First-principles data

compound  symmetry  theory  remark  ω_max(Γ) [1/cm]
Ag5Cu4  Fmmm  PBEsol  without LO-TO splitting  236
La3In2Ge  P-3m1  PET-MAD-S 1.6 (machine-learned potential)  without LO-TO splitting  136
Fe5Ni6Ge  Immm  PBEsol  without LO-TO splitting  292
Ru4Ir4Co  I4/mmm  PBEsol  without LO-TO splitting  246
MnPbTeO6  P312  PBEsol  not the ground state; without LO-TO splitting  657
RuRhAlSi  F-43m  PET-MAD-S 1.6 (machine-learned potential)  without LO-TO splitting  340
Co2Pd3Ni4  C2/m  EAM (force field)  without LO-TO splitting  255
Mg3ZnIn  C2/m  PET-OMat-S (machine-learned potential)  without LO-TO splitting  253
Ti4AuC2As  P-6m2  PET-OMat-S (machine-learned potential)  without LO-TO splitting  599
V2TiO5  Cmcm  PET-OMat-S (machine-learned potential)  without LO-TO splitting  719
Ti2CSb  P63/mmc  PBEsol  without LO-TO splitting  612
Mg4In5Ga  P4/mmm  PET-OMat-S (machine-learned potential)  without LO-TO splitting  184
ZrSnS4  Imma  optB88-vdW  without LO-TO splitting  322
W4MoS6Te4  Cm  PET-MAD-S 1.6+D3(BJ) (machine-learned potential)  without LO-TO splitting  399
Hg2SSe  I-42d  PBEsol  without LO-TO splitting  263
Co5GeSi4  P4/m  PBEsol  without LO-TO splitting  402
La2Cu2O5  C2/m  SevenNet-0 (machine-learned potential)  without LO-TO splitting  531
Sr2MgAg  P4/mmm  PBEsol  without LO-TO splitting  162
Rb2CdFCl3  Immm  PET-MAD-S 1.6 (machine-learned potential)  without LO-TO splitting  388
Zr2Co2Cu  P4/mbm  PET-OMat-S (machine-learned potential)  without LO-TO splitting  240
VPd5Au2  I4/mmm  PET-OMat-S (machine-learned potential)  without LO-TO splitting  210
V6Au  R-3  PET-OMAD-S (machine-learned potential)  without LO-TO splitting  290
Co3NiCu3  I4mm  EAM (force field)  without LO-TO splitting  299
Sr3CaZn2  P4mm  PBEsol  without LO-TO splitting  152